Calculated properties

At the ωB97M-V/SMD//B3LYP-D4 level, Ge–Sn bond cleavage in GeF<sub>3</sub>-SnH<sub>3</sub> (a cluster model of GeSn) by HF<sub>2</sub>⁻ in aqueous solution (3 added explicit waters, c(etchant) = 1 mol/L, along the associative path) (remark: this method missed its lab check; the change with temperature is unreliable; B3LYP-D4 and ωB97M-V disagree, so the saddle may be misplaced) shows a ΔG‡(80 °C, largest rise from reactants or any earlier minimum) of 126.4 kJ mol⁻¹ and a common logarithm of the transition-state theory (TST) rate per bond per second in 1 molar etchant at 80 °C of -5.8.
At the ωB97M-V/SMD//B3LYP-D4 level, H<sub>3</sub>PO<sub>4</sub>-assisted hydrolysis of the Si–O bond in Si(OH)<sub>3</sub>-OZr(OH)<sub>3</sub> (zirconium silicate cluster model) in aqueous solution (3 added explicit waters, c(etchant) = 1 mol/L, along the associative path) (remark: this method missed its lab check; the change with temperature is unreliable; the metal has fewer neighbors than in many solids, so may react far more easily than its film; the metal may hold too few waters; forms with a further bridge, which can be much lower, were left out) shows a ΔG‡(80 °C, largest rise from reactants or any earlier minimum) of 87.5 kJ mol⁻¹, a common logarithm of the transition-state theory (TST) rate per bond per second in 1 molar etchant at 80 °C of -0.1, a ΔG‡(160 °C, largest rise from reactants or any earlier minimum) of 90.1 kJ mol⁻¹ and a common logarithm of the transition-state theory (TST) rate per bond per second in 1 molar etchant at 160 °C of 2.1.
According to ωB97M-V/SMD//B3LYP-D4, silicon–hydrogen bond hydrolysis by liquid water for silicon modeled as a Si(SiH<sub>3</sub>)<sub>2</sub>F-H cluster (3 additional explicit water molecules, pure water, associative mechanism) (remark: this method missed its lab check; the change with temperature is unreliable) has a ΔG‡(80 °C, largest rise from reactants or any earlier minimum) of 84.3 kJ mol⁻¹, a log10 of the Eyring rate constant per bond (s⁻¹) in pure water at 80 °C of 0.4, a ΔG‡(160 °C, largest rise from reactants or any earlier minimum) of 96.9 kJ mol⁻¹ and a log10 of the Eyring rate constant per bond (s⁻¹) in pure water at 160 °C of 1.3.
According to ωB97M-V/SMD//B3LYP-D4, the attack of aqueous F⁻, accompanied by NH<sub>4</sub>⁺, on SiGe (modeled by the Si(GeH<sub>3</sub>)(OH)<sub>2</sub>-GeH<sub>3</sub> cluster) with rupture of the Si–Ge bond (extra explicit H2O: 3, etchant: 1 mol/L, preassociated, mechanism: associative) (remark: this method missed its lab check; the change with temperature is unreliable; ωB97M-V's barriers for Ge and SiGe are far above those from measured etch rates) has a ΔG‡(80 °C, largest rise from reactants or any earlier minimum) of 46.0 kJ mol⁻¹ and a log10(k<sub>Eyring</sub>/s⁻¹) per bond at 80 °C with 1 mol/L pre-associated etchant of 6.1.
According to ωB97M-V/SMD//B3LYP-D4, the cleavage of the Si–O bond by HF in water for the Si(OSiH<sub>3</sub>)F<sub>2</sub>-OSiH<sub>3</sub> cluster model of SiO<sub>2</sub> (3 added explicit waters, c(etchant) = 1 mol/L, along the associative path) (remark: this method missed its lab check; the change with temperature is unreliable) has a ΔG‡(80 °C, largest rise from reactants or any earlier minimum) of 51.7 kJ mol⁻¹ and a common logarithm of the transition-state theory (TST) rate per bond per second in 1 molar etchant at 80 °C of 5.2.
At the ωB97M-V/SMD//B3LYP-D4 level, the wet-chemical oxidation of the silicon–germanium bond in SiH(GeH<sub>3</sub>)(OH)–GeH<sub>3</sub> (SiGe cluster model) by aqueous peracetic acid (3 extra explicit H2O, [etchant] = 1 M, multistep oxidation pathway) (remark: this method missed its lab check; the change with temperature is unreliable; ωB97M-V's barriers for Ge and SiGe are far above those from measured etch rates) shows a ΔG‡(80 °C, largest rise from reactants or any earlier minimum) of 87.4 kJ mol⁻¹ and a common logarithm of the transition-state theory (TST) rate per bond per second in 1 molar etchant at 80 °C of -0.1.
At the ωB97M-V/SMD//B3LYP-D4 level, the aqueous cleavage of the Si-C bond of Si(CH2SiH3)F2-CH2SiH3 (a cluster model of SiC or SiCO) by F⁻ (3 further explicit waters, etchant at 1 mol/L, associative path) (remark: this method missed its lab check; the change with temperature is unreliable; B3LYP-D4 and ωB97M-V disagree, so the saddle may be misplaced) shows a ΔG‡(80 °C, largest rise from reactants or any earlier minimum) of 171.2 kJ mol⁻¹ and a common logarithm of the transition-state theory (TST) rate per bond per second in 1 molar etchant at 80 °C of -12.5.
At the ωB97M-V/SMD//B3LYP-D4 level, the aqueous cleavage of the Ge-H bond of GeH(GeH3)2-H (a cluster model of germanium) by OH⁻ (2 further explicit waters, etchant at 1 mol/L, associative path) (remark: this method missed its lab check; the change with temperature is unreliable; rough, as its top isn't a saddle; ωB97M-V's barriers for Ge and SiGe are far above those from measured etch rates) shows a ΔG‡(80 °C, largest rise from reactants or any earlier minimum) of 119.8 kJ mol⁻¹ and a common logarithm of the transition-state theory (TST) rate per bond per second in 1 molar etchant at 80 °C of -4.9.